With B3LYP-D4/C-PCM with no outer waters, we obtain for the water-solvated [PbCl(OH)(H2O)2] complex (see-saw coordination, S = 0 state) a bond length from Pb to Cl of 2.709 Å, a bond length from Pb to hydroxide of 2.243 Å, a shortest bond length from Pb to water of 2.666 Å and a longest bond length from Pb to water of 2.682 Å.